We ran HSE on Y₂GaAlN₄ (C2/m) (uniaxial [010] strain of +1%, laterally clamped) and found that its calculated bandgap is 2.21 eV.